| compound | case | theory | result |
|---|---|---|---|
| gaseous Se(OH)(OtBu) | name: (tert-butoxo)(hydroxo)selenium | ωB97M-V//ωB97X-D3(BJ) | Se 4p share of the extra electron's orbital in the relaxed anion 69 %; O 2p share of the extra electron's orbital in the relaxed anion 26 %; root-mean-square radius of the extra electron's orbital in the relaxed anion 1.7 Å |
| gaseous SePhCl | name: chloro(phenyl)selenium | ωB97M-V//ωB97X-D3(BJ) | Se 4p share of the extra electron's orbital in the relaxed anion 64 %; Cl 3p share of the extra electron's orbital in the relaxed anion 29 %; root-mean-square radius of the extra electron's orbital in the relaxed anion 2.0 Å |